Simulation summary

When Ta4CuSi [I422] is calculated with r2SCAN meta-GGA, the ωp is 3.45 eV, the r.m.s. Fermi speed is 3.71 ×10⁵ m/s, the ρλ is 16.3 ×10⁻¹⁶ Ω m², the lowest plasma frequency ωp is 2.79 eV, the largest intraband plasma frequency is 4.50 eV and the figure of merit ρλ along the optimal transport axis is 9.45 ×10⁻¹⁶ Ω m².

When Ti2V2Al3 [Cmmm] is calculated with r2SCAN meta-GGA, the EFG Vzz (Ti) is 2.34 ×10²¹ V/m², the quadrupole asymmetry parameter for titanium is 0.53, the unsigned quadrupole coupling constant (QCC) of Ti is 14.0 MHz, the max. NQR freq. (Ti) is 2.91 MHz, the EFG Vzz (V) is -0.96 ×10²¹ V/m² and the quadrupole asymmetry parameter for vanadium is 0.34.

We ran r2SCAN meta-GGA on Pd2Au3In3 [P-62m] and found that its first-neighbor distance r(Pd–In) is 2.75 Å and its nearest-neighbour Au–Au distance is 2.83 Å.

When Hf2ON2 [P1] is calculated with HSE06 hybrid DFT, the computed bandgap is 3.28 eV.

We ran r2SCAN meta-GGA on Ca2MgIrO6 [P21/c] and found that its 44 component of the elastic stiffness tensor in Voigt notation is 92.9 GPa, its 55 component of the elastic stiffness tensor in Voigt notation is 76.4 GPa, its 66 component of the elastic stiffness tensor in Voigt notation is 78.0 GPa, its 15 component of the elastic stiffness tensor in Voigt notation is -4.2 GPa, its 25 component of the elastic stiffness tensor in Voigt notation is 0.6 GPa and its 35 component of the elastic stiffness tensor in Voigt notation is -1.7 GPa.

We ran r2SCAN meta-GGA on AcPtGeO6 [P312] and found that its average Bader charge of Pt is 1.82 e, its average Bader charge of Ac is 2.43 e, its average Bader charge of Ge is 2.51 e and its average Bader charge of O is -1.13 e.

When Sc2Zn15In2 [R-3m] is calculated with r2SCAN meta-GGA, the spectral position of the reflectivity minimum is 690 nm and the R_min at the reflectivity dip is 61 %.

When Mg2Rh4AlSn [P4/mmm] is calculated with r2SCAN meta-GGA, the average Bader volume of Mg is 4.9 Å³, the average Bader volume of Rh is 21.1 Å³, the average Bader volume of Al is 6.6 Å³ and the average Bader volume of Sn is 16.1 Å³.

When CrNbF6 [P-1] is calculated with r2SCAN+U, the largest on-site spin moment (sphere-integrated) is 3.12 Bohr magnetons.

When HfAu4 [I4/m] is calculated with r2SCAN meta-GGA, the average volume per atom is 17.8 Å^3/atom.

We ran r2SCAN meta-GGA on HfZrAl6 [I4mm] and found that its average volume per atom is 17.1 Å^3/atom.

When LaNiGeSi [Cmcm] is calculated with r2SCAN meta-GGA, the DOS at the Fermi level is 0.40 per eV per atom.

When CaAgGe2 [P21/m] is calculated with r2SCAN meta-GGA, the average Bader volume of Ca is 14.5 Å³, the average Bader volume of Ag is 20.6 Å³ and the average Bader volume of Ge is 24.9 Å³.

We ran r2SCAN+rVV10 on TaNi2Te3 [P21/m] and found that its unscreened Drude plasma energy is 1.96 eV, its minimum principal-axis bare plasma energy ħω_p,min is 0.65 eV, its total solar absorptance of an opaque surface is 58 %, its luminous transmittance of a 10 nm thick film is 32 % and its mean imaginary part of the interband dielectric function from 800 to 2500 nm is 11.

We ran r2SCAN meta-GGA on Sc2ZrZn5 [Amm2] and found that its Sc 3d orbital occupancy per atom is 2.3, its centroid of the occupied Sc 3d PDOS (EF = 0) is -1.68 eV, its Zr 4d orbital occupancy per atom is 3.8, its centroid of the occupied Zr 4d PDOS (EF = 0) is -1.72 eV, its Zn 3d orbital occupancy per atom is 9.9 and its centroid of the occupied Zn 3d PDOS (EF = 0) is -7.38 eV.

When Cs3Sr(AsO4)2 [C2/m] is calculated with r2SCAN meta-GGA, the electron effective mass is 5.10 m₀.

When calcium zirconium selenide [Pnma] is calculated with r2SCAN+rVV10, the formation energy is -1.81 eV per atom.

When Sn8Sb3 [R-3m] is calculated with r2SCAN+rVV10, the real dielectric function ε1(633 nm) is -38 and the ε2 at 633 nm is 16.

When BaSrRh2Sn2 [P4mm] is calculated with r2SCAN meta-GGA, the local magnetic moment on Rh is 0.16 Bohr magnetons.

When C2H6NI2 [P-1] is calculated with r2SCAN+rVV10, the distance to the convex hull is 91 meV per atom, the cohesion energy is 3.62 eV per atom, the mass density is 3.16 g/cm^3 and the heat of formation with spin-orbit effects included is -0.241 eV per atom.

When RbNa2Fe3(P2O7)2Cl [C2/c] is calculated with r2SCAN+U, the 44 component of the elastic stiffness tensor in Voigt notation is 39.1 GPa, the 55 component of the elastic stiffness tensor in Voigt notation is 51.7 GPa, the 66 component of the elastic stiffness tensor in Voigt notation is 29.2 GPa, the 15 component of the elastic stiffness tensor in Voigt notation is -23.3 GPa, the 25 component of the elastic stiffness tensor in Voigt notation is -8.9 GPa and the 35 component of the elastic stiffness tensor in Voigt notation is -15.6 GPa.

We ran r2SCAN meta-GGA on Ti4C2ON [R-3m] and found that its formation energy is -1.72 eV per atom.

When MnCo5 [Cmmm] is calculated with r2SCAN meta-GGA, the bulk modulus B0 is 188 GPa.

We ran r2SCAN meta-GGA on Ni3Pt2Cu3 [Pmmm] and found that its average Bader charge of Ni is 0.22 e, its average Bader charge of Pt is -0.69 e and its average Bader charge of Cu is 0.24 e.

When YScNb2Ge2 [P4mm] is calculated with r2SCAN meta-GGA, the first-neighbor distance r(Nb–Ge) is 2.77 Å, the first-neighbor distance r(Sc–Ge) is 2.89 Å and the first-neighbor distance r(Y–Ge) is 2.93 Å.

When Rb2UTe2Se [C2/m] is calculated with r2SCAN+rVV10, the electron effective mass is 9.60 m₀.

We ran r2SCAN meta-GGA on Ca3Ru4Sn4 [I-43m] and found that its average Bader charge of Ca is 1.41 e, its average Bader charge of Ru is -0.76 e and its average Bader charge of Sn is -0.30 e.

When EuBiVO5 [P-1] is calculated with r2SCAN meta-GGA, the average volume per atom is 15.4 Å^3/atom.

We ran r2SCAN+rVV10 on Tl3Pb2NbS6 [C2/m] and found that its electron DOS effective mass is 4.5 m₀, its effective conduction band density of states (300 K) is 2.4e+20 cm⁻³, its energy separation between the two lowest conduction bands is 0.04 eV, its valence-band hole effective mass is 0.32 m₀, its hole DOS mass mdh is 0.38 m₀ and its valence band effective density of states Nv at 300 K is 5.8e+18 cm⁻³.

We ran r2SCAN+SOC on BaMgVF6 [P-31c] and found that its anisotropy constant K is 0.018 MJ/m³, its E_MAE is 0.016 meV per magnetic atom and its spin-only saturation magnetization μ₀M_s is 0.25 T.

We ran r2SCAN+U shifted to the HSE06 gap on Li4CoF7 [Imm2] and found that its refractive index na at 589 nm is 1.44, its refractive index at 589 nm for light polarized along b is 1.43 and its refractive index for 589 nm light polarised parallel to the c-axis is 1.41.

We ran r2SCAN meta-GGA on La4CoBi [C2/c] and found that its unscreened Drude plasma energy is 1.98 eV, its minimum principal-axis bare plasma energy ħω_p,min is 1.44 eV, its lowest plasmon frequency is 11.14 eV, its total solar absorptance of an opaque surface is 46 %, its luminous transmittance of a 10 nm thick film is 25 % and its width of the energy range where the principal components of Re ε differ in sign is 0.00 eV.